DFT results

Compound  Symmetry  Method  Remark  Magnetic moment [μB per atom]
triclinic CoLi<sub>2</sub>O<sub>12</sub>P<sub>4</sub>  P-1  DFT-HSE06  -  0.00
trigonal Co<sub>2</sub>NbW  P-3  DFT-r2SCAN  -  0.91
CuHgS4  P-4  r2SCAN+rVV10  -  0.00
Tl2CdSe2  Ibam  HSE06+D3  -  0.00
orthorhombic germanium(II) telluride  Cmcm  r2SCAN+rVV10  -  0.00
V3As2Se3  P63/mmc  r2SCAN+rVV10  -  0.00
orthorhombic Al<sub>2</sub>HfNd  Cmcm  DFT-r2SCAN  4f moments left out; the magnetic order is undecided  0.00
orthorhombic Ge<sub>3</sub>LiZn  Pmc2<sub>1</sub>  DFT-r2SCAN  -  0.00